crystal; space group; case; theory; me* [m₀]
MgZn2O3; I-4m2; +4.5% uniaxial strain along [001]; PBE+D3(BJ); 0.23